{"formula": "Cd1 Li2 S4 Si1", "sg": "Pmn2_1, no. 31", "case": "Ag dopant on a Cd site", "xc": "r2SCAN with HSE06 band edges", "remark": "further charges may be stable", "ZPL position for electron capture by a center of charge 0 [eV]": 2.54, "Franck–Condon relaxation energy on electron trapping by the 0 charge state [eV]": 0.42, "mean phonon energy of the q → q − 1 electron-capture transition with q = 0 [meV]": 48, "lower-bound Huang-Rhys factor for capture of an electron by the defect with charge 0": 8.9, "classical barrier for electron capture by multiphonon emission at a center of charge 0 [eV]": 2.64, "peak emission energy Eem for electron capture at charge 0 (if radiative) [eV]": 2.12}
{"formula": "Ge1 Nb2 O6", "sg": "Cc, no. 9", "case": "As dopant on a Ge site", "xc": "r2SCAN with HSE06 band edges", "remark": "further charges may be stable", "no. of unpaired electrons for defect charge +1": 0.00, "no. of unpaired electrons for defect charge 0": 1}